DFT results

When a Bi dopant on a Te site in marcasite iron ditelluride (1/16 substitution) is calculated with DFT (r2SCAN), the near-Fermi-level density of states (DOS, window half-width ≈ 0.4 eV) is 0.317 states/eV per atom.
When the (100) surface of Ga4AlAs5 in I-4 (9.0 Å film) is calculated with PET-OMat-S+D3(BJ) (machine-learned potential), the surface energy σ is 1.1 J m-2.
We ran TPSS on Y4AsPSe3 in P-6m2 and found that its volume per atom is 28 Å^3/atom.
We ran DFT-PBE on a neutral native C interstitial in Si7C in P-43m (Si-rich limit, 32-atom supercell) and found that its E_form is 0.1 eV.